DFT results

FrMnF3 (Pm-3m); r2SCAN+U; Mn–F nearest-neighbor distance: 2.19 Å; Fr–F nearest-neighbor distance: 3.10 Å
Rb3Ca2F7 (I4/mmm); r²SCAN; Ca–F nearest-neighbor distance: 2.22 Å; Rb–F nearest-neighbor distance: 2.72 Å
BaAg2GaF8 (P-1); r²SCAN; Ga–F nearest-neighbor distance: 1.89 Å; Ag–F nearest-neighbor distance: 2.18 Å; Ba–F nearest-neighbor distance: 2.61 Å
Hf2Cu2Al3 (Cmcm); r²SCAN; shortest Cu–Cu distance: 2.49 Å; Cu–Al nearest-neighbor distance: 2.51 Å; Hf–Cu nearest-neighbor distance: 2.78 Å; Hf–Al nearest-neighbor distance: 2.83 Å
AgCuP2S6 (C2/c); r²SCAN; P–S nearest-neighbor distance: 1.98 Å; Cu–S nearest-neighbor distance: 2.25 Å; Ag–S nearest-neighbor distance: 2.48 Å
Ba5Au3 (C2/m); r²SCAN; Ba–Au nearest-neighbor distance: 3.25 Å
Sc3IrSi3 (Pnma); r²SCAN; Ir–Si nearest-neighbor distance: 2.38 Å; shortest Si–Si distance: 2.41 Å; Sc–Si nearest-neighbor distance: 2.68 Å
TiCu5Zn2 (I4/mmm); r²SCAN; Cu–Zn nearest-neighbor distance: 2.50 Å; shortest Cu–Cu distance: 2.55 Å; Ti–Cu nearest-neighbor distance: 2.55 Å
C6H4O2NCl (P-1); r2SCAN+rVV10; H–O nearest-neighbor distance: 1.05 Å; C–H nearest-neighbor distance: 1.08 Å; C–O nearest-neighbor distance: 1.22 Å; C–N nearest-neighbor distance: 1.33 Å; shortest C–C distance: 1.38 Å; C–Cl nearest-neighbor distance: 1.72 Å
Ca2AuZn3Ge4 (P-4m2); r²SCAN; Zn–Ge nearest-neighbor distance: 2.41 Å; Au–Ge nearest-neighbor distance: 2.60 Å; Ca–Ge nearest-neighbor distance: 3.21 Å
ScMg2 (C2/m); r²SCAN; shortest Mg–Mg distance: 3.17 Å; shortest Sc–Sc distance: 3.18 Å
Ta5Nb2W5 (C2/m); r²SCAN; Nb–W nearest-neighbor distance: 2.77 Å; Ta–Nb nearest-neighbor distance: 2.77 Å; Ta–W nearest-neighbor distance: 2.78 Å
Zr2MnIr (P4/mmm); r²SCAN; Zr–Ir nearest-neighbor distance: 2.85 Å; Zr–Mn nearest-neighbor distance: 2.85 Å
InI3 (C2/c); r2SCAN+rVV10; In–I nearest-neighbor distance: 2.69 Å
AuP2 (Cmmm); r²SCAN; shortest P–P distance: 2.19 Å; Au–P nearest-neighbor distance: 2.47 Å
Sr2PdHfO6 (Fm-3m); r²SCAN; Pd–O nearest-neighbor distance: 1.97 Å; Hf–O nearest-neighbor distance: 2.04 Å; Sr–O nearest-neighbor distance: 2.84 Å